Simulation summary

PBEsol run on BaPt2Zn2(100) surface (#139), 8.6 Å film finished: density of states within about 0.2 eV of the Fermi energy = 0.458 states/eV per atom
HSE06 run on ilmenite-type ZnGeO3 (R-3), Nb substituting for Ge, 1 in 8 (remark: doubtful: it includes the strain energy of another functional's geometry) finished: energy of substitution = -1.6 eV
PBEsol run on CsKZnSn (#11), point defect Ge_Sn, 1 in 8 finished: a-axis length = 6.451 Å, unit cell dimension b = 6.380 Å, c-axis lattice parameter = 7.685 Å, mean distance between the dopant and its 2 nearest neighbours = 2.395 Å, volumetric strain based on volume per atom = -1.417 %
PBEsol run on NbRuNiAl(110) surface (#216), 10.7 Å film finished: workfunction = 4.5 eV